- HfO2 (Pca21), Sc on Hf's site next to a vacancy of O, charge +2, spin 1/2, on the O site with 3 Hf at a mean 2.10 Å, about C1 symmetry, nucleus: O with 3 Hf at 2.03 to 2.26 Å, 2.54 Å from the atom with the most spin: r²SCAN on HSE06 geometries (remark: the electron may be partly the host's own; the sign means little, as η is near 1) quadrupole coupling eQVzz/h of ¹⁷O 2.13 MHz